With PBE+D3, we obtain for a (10-10)-oriented surface of hcp cadmium (7.6 Å slab) a density of states within about 0.4 eV of the Fermi level of 0.381 states/eV per atom.
Calculations on a neutral Al vacancy (10-fold site) in ThPd4Al8 (C2/m) (26-atom cell) with DFT-r2SCAN yield a mean outward shift of the defect site's first shell of neighbours of -0.043 Å and a largest shift of a host atom of 0.125 Å.
With DFT-PBE, we obtain for a neutral Al-on-Ga antisite in GaAlP2 (R3m) (28-atom cell, from the pure elements) a defect formation energy of -0.42 eV.
Calculations on AlInO3 (R32) with vdW-DF-cx yield an energy of formation of -2.37 eV per atom.
With DFT-PBE, we obtain for a neutral vacant nickel site (site 2 of 2) in SnGaNi6 (P-6m2) (24-atom supercell) a density of states within about 0.4 eV of the Fermi level of 0.884 states/eV per atom.
With PET-MAD-S 1.6 (machine-learned potential), we obtain for neutral gallium on the phosphorus site in Ga2InPAs2 (Imm2) (30-atom cell, chemical potentials of the pure elements) a defect formation energy of 1.99 eV.
With PBE+D3(BJ), we obtain for nickel bromide (NiBr2) (R-3m) a largest spin moment on one atom of 1.367 μB. Experiment gives it an ordered moment of 2 μB (CdCl2 type, for Ni).
Calculations on a neutral Na vacancy in Na2Cu2TeO6 (C2/m) (33-atom cell) with DFT-r2SCAN yield a mean outward shift of the defect site's first shell of neighbours of 0.053 Å and a largest shift of a host atom of 0.236 Å.
Calculations on a (100)-oriented surface of Al4ZnPt (I422) (9.2 Å slab) with DFT-PBE (remark: doubtful) yield a density of states within about 0.2 eV of the Fermi level of 0.405 states/eV per atom.
With DFT-PBE, we obtain for a (11-20)-oriented surface of AlInCu2O4 (P-3m1) (7.8 Å slab) a surface energy of 0.67 J/m².
With DFT-r2SCAN, we obtain for Mg2Zn4S3Te3 (Cm) a shortest distance between two atoms of 2.340 Å.
With WC, we obtain for a neutral vacant copper site (site 1 of 2) in Cu3BaO4 (Cmmm) (32-atom supercell) a density of states within about 0.4 eV of the Fermi level of 0.340 states/eV per atom.
With DFT-PBEsol, we obtain for N substituting for C in K2PtC2 (P-3m1) (1 in 12) a substitution energy of -1.00 eV.
Calculations on Nb2Mo2S3Se2Te3 (Pm) with PBE+D3(BJ) yield a volume of 21.0 Å³ per atom.
With DFT-r2SCAN, we obtain for HfVN2 (Pmmn) a volume of 10.1 Å³ per atom.
Calculations on a (001)-oriented surface of tin disulfide (SnS2) (Fd-3m) (10.4 Å slab) with DFT-r2SCAN yield a mean distance to the nearest neighbour of 2.525 Å, a distance between the film's outermost nuclei of 8.306 Å and a shortest distance between two atoms of 2.466 Å.